{"compound": "(103) boundary between β-Sn grains tilted symmetrically about [010]", "method": "r2SCAN meta-GGA", "remark": "r2SCAN puts another bulk phase lower; may depend on the cell's size", "shortest Sn-Sn distance [Å]": 2.99}